First-principles data

We ran PBEsol on chromium-doped Hf0.5Zr0.5O2 in the polar Pca2_1 phase, Cr on 12.5% of cation sites with compensating V_O on 3.12% of O sites (zero stress, one Hf14Zr14Cr4O62 special quasirandom structure (SQS)) and found that its mean static permittivity (at fixed strain) is 24.2, its static permittivity along the long axis a (at fixed strain) is 20.8, its static permittivity along b (at fixed strain) is 25.2 and its static permittivity along the polar axis c (at fixed strain) is 26.7.
When the aqueous equilibrium [Ag(H2O)4]⁺ + CN⁻ ⇌ [Ag(CN)(H2O)] + 3 H2O (ligand, in any protonation state: cyanide) is calculated with PBE0-D3(BJ)/SMD//B3LYP-D4 with 12 explicit outer waters (remark: the same calculation in ωB97M-V/SMD missed its lab check; the method's mean absolute error on like measurements is 2.2 log units), the log10 of the binding constant at 25 °C is 13.1.
When interstitially incorporated H close to where an amorphous HfO2 film meets a single layer of MoS2 (4.3 Å deep in the a-HfO2 layer measured from interface 1, with bonds to 1 Hf and 1 O when charged +1, and to 2 Hf when charged -1) is calculated with TASK (remark: one site in one model; one charge is only metastable; the same calculation in HSE06 missed its lab check), the transition level above valence band of monolayer MoS2 (+1/0) is 4.68 eV.
We ran r2SCAN on Al diffusing by the vacancy mechanism in WSi2 (tungsten disilicide) (space group I4/mmm) (substitutional on the Si site, paired with V_Si) (remark: not checked against measurements; activation energies built on it missed their lab check) and found that its migration barrier (within the (001) plane) is 0.63 eV, its upper bound on the migration barrier (in all three dimensions) is 1.97 eV and its top of the highest hop in which the guest moves (above the lowest guest-vacancy pair) is 0.59 eV.
When an O atom (neighbours Ga at 1.82 Å (which has 4 O), Zn at 1.94 Å (4 O), Zn at 2.00 Å (4 O), Zn at 2.27 Å (4 O); 2.47 Å from the defect) at interstitial H (charge 0; as H on metal; nearest metals Zn at 1.8 Å, Zn at 1.8 Å, Zn at 2.5 Å, Zn at 2.6 Å and Ga at 2.8 Å) in a-InGaZnO4 (low density, 5.53 g/cc) is calculated with LAK on r2SCAN geometries (remark: a learned potential made the glass; the structure isn't a minimum in HSE06; this form is never the stable one in HSE06), the net s spin on the atom (in its PAW sphere) is 0.004 electrons and the net p spin on the atom (in its PAW sphere) is 0.102 electrons.
When the reaction Ni(dmap)2* → Ni(CH3N(CH3)CH2C(CH3)O)(dmap)* + H* on Ni/Si-terminated NiSi(111) (dmap: 1-dimethylamino-2-propoxide) is calculated with harmonic transition-state theory on rev-vdW-DF2 (remark: this method missed its lab check on barriers), the log10 of the forward rate constant in s⁻¹ (200 °C) is 6.0, the log10 of the forward rate constant in s⁻¹ (300 °C) is 7.4, the log10 of the forward rate constant in s⁻¹ (400 °C) is 8.4, the log10 of the backward rate constant in s⁻¹ (300 °C, per site at unit coverages) is -8.0 and the log10 of the reaction probability per collision from the gas (300 °C) is 0.0.
We ran r2SCAN + T-matrix and Boltzmann transport on a substitutional Pt impurity at the Si site in 4H-silicon carbide (space group P6_3mc) (4H, hexagonal silicon site, +2 charge state, defect density 1e20 cm⁻³, electron-phonon scattering neglected, isotropic average) (remark: this method missed its lab check on dopants that give free carriers; the defect's scattering is probably a little low) and found that its lattice thermal conductivity at 200 K is 180 W/(m K), its lattice thermal conductivity at 400 K is 110 W/(m K) and its lattice thermal conductivity at 600 K is 81.6 W/(m K).
We ran r2SCAN molecular dynamics on a recoiling N atom in AlN (aluminum nitride) (space group P6_3mc) (hexagonal wurtzite lattice, struck atom bound to 4 aluminum atoms, cell of 192 atoms at 0 K, a single 51.4 eV recoil in the [0.11 0.08 -0.19 -1] direction, 10° from heading straight for a bonded atom, initial line of flight missing the aluminum atom 1.9 Å ahead by 0.3 Å) and found that its distance of the struck atom from its site (at 294.3 fs) is 2.79 Å.